Computed values

We ran PBE on trigonal ScAl2Ru3 (P-3m1) and found that its V/N is 15 Å3/atom. We ran r2SCAN on tetragonal ordered Hf0.25Zr0.75SiSe0.5S0.5 (I4mm) and found that its V/N is 18 Å3/atom. We ran LDA on rhombohedral ordered SnS1.5Te0.25Se0.25 (R3m) and found that its V/N is 24 Å3/atom. When Ti3InO6 (R3) is calculated with SevenNet-0 (machine-learned potential), the V/N is 11 Å3/atom. We ran PBEsol on Cd2HgZnS4 (Amm2) and found that its V/N is 23 Å3/atom. When trigonal ordered Cd0.5Zn0.5Te (P3m1) is calculated with PBE, the V/N is 33 Å3/atom. We ran LDA on monoclinic ordered Sn0.5Ge0.5Se0.75Te0.25 (Pm) and found that its V/N is 24 Å3/atom. We ran PBE+D3(BJ) on trigonal HfSSe (P3m1) and found that its V/N is 23 Å3/atom.